First-principles data

At the r2SCAN meta-GGA level, the TiHf$_{2}$N$_{2}$(0 0 1) surface [Immm, no. 71] shows a work function Φ of 3.62 eV.
According to r2SCAN meta-GGA, the beta-dimolybdenum nitride(1 0 0) surface has a work function Φ of 3.96 eV. Measurements on Mo2N (phase not stated) find a work function of 5.33 eV.
At the r2SCAN meta-GGA level, the Ga$_{3}$FeMn$_{4}$(0001) surface [P$\bar{3}$1m, no. 162] shows a work function Φ of 3.80 eV.
At the r2SCAN meta-GGA level, the Ni$_{2}$Mn(0 0 1) surface [I4$_{1}$/amd, no. 141] shows a work function Φ of 4.52 eV.
At the r2SCAN meta-GGA level, the GaFeMn(0 1 0) surface [Pnma, no. 62] shows a work function Φ of 4.43 eV.
At the r2SCAN meta-GGA level, the cubic MoBaO$_{3}$(2 1 1) surface shows a work function Φ of 3.30 eV.
According to r2SCAN meta-GGA, the Ga$_{8}$La$_{3}$(0 1 7) surface [Immm, no. 71] has a work function Φ of 3.79 eV.
According to r2SCAN meta-GGA, the Mn$_{5}$Ge$_{3}$(11$\bar{2}$2) surface [P6$_{3}$/mcm, no. 193] has a work function Φ of 4.27 eV.
According to r²SCAN+rVV10, the Cu$_{3}$GeTe$_{4}$(0 0 1) surface [I$\bar{4}$2m, no. 121] has a work function Φ of 5.12 eV.
At the r2SCAN meta-GGA level, the CuHfGeAs(1 0 2) surface [P4/nmm, no. 129] shows a work function Φ of 4.17 eV.
At the r2SCAN meta-GGA level, the Hg$_{2}$Ca$_{3}$(1 1 1) surface [P4/mbm, no. 127] shows a work function Φ of 3.15 eV.
According to r²SCAN+rVV10, the Bi$_{3}$CuZr$_{5}$(11$\bar{2}$0) surface [P6$_{3}$/mcm, no. 193] has a work function Φ of 4.01 eV.
At the r2SCAN meta-GGA level, the (001) surface of HfFe2Si2 [Pbcm] shows a work function Φ of 4.35 eV.
At the r2SCAN meta-GGA level, the hexagonal Laves phase Be$_{2}$V(10$\bar{1}$0) surface shows a work function Φ of 4.09 eV.
At the r2SCAN meta-GGA level, the (201) surface of L10 CuAu [P4/mmm] shows a work function Φ of 4.83 eV.
According to r2SCAN meta-GGA, the NiUAs$_{2}$(1 0 2) surface [P4/nmm, no. 129] has a work function Φ of 3.77 eV.